[HSE06 on r2SCAN+rVV10 geometries] freestanding HfO2 membrane with (001) faces and 6 cation layers, derived from the polar oIII polymorph (Pca2_1), polar axis c, with 3 H2O taken up on each face per 26 Å² cell, faces named by its polarization as cut (remark: not checked against measurements; the film left that phase as it relaxed, and what it became depends on the search): excess energy per surface area (mean of both faces, relative to the crystal and free H2O at 0 K) = -0.426 J/m², energy relative to the bulk monoclinic (P21/c) phase and free H2O at 0 K = -43.6 meV per cation